PET-MAD-S 1.6 (machine-learned potential) run on HfTaMoC3 (space group C2/m) finished: average volume per atom = 11 Å³/atom
SevenNet-0 (machine-learned potential) run on platinum cobalt nickel silicide PtCoNi₂Si₄ (space group No. 6) (remark: doubtful: it relaxed to a cell whose proportions differ from the given one's by over 8%) finished: Voigt–Reuss–Hill shear modulus = 45.43 GPa, polycrystalline Young's modulus (Hill) = 125.2 GPa
LDA run on hafnium zirconium oxide Hf₃ZrO₈ (space group No. 1) finished: theoretical lowest direct band-gap energy E_dir = 4.188 eV
PBEsol run on Cs4SnPBr3 (space group P-6m2) (remark: doubtful) finished: N(E) within ~0.2 eV of EF = 0.200 states/eV per atom